| compound | space group | system | functional | result |
|---|---|---|---|---|
| CsTaW₃S₈ | #187 | - | r2SCAN+rVV10 | net spin moment 0.0 μB/atom |
| LaAc₂GaN₃ | #4 | species: N2 | r2SCAN meta-GGA | decomposition energy per N₂ released 2.94 eV per molecule; relative mass loss Δm/m0 for the first N₂ release step 1.0 % |
| Cs₂MgZrO₄ | #82 | - | r2SCAN meta-GGA | ρ 4.53 g/cm3; E_compound − E_competing phases 74 meV per atom; cohesive energy 5.18 eV per atom |
| LaPtAl | Pnma | - | r2SCAN meta-GGA | rms Fermi velocity 3.61 10⁵ m/s; plasma frequency along the a axis 2.66 eV; intraband plasma frequency for b-axis polarisation 2.94 eV; plasma frequency for light polarized along c 2.06 eV |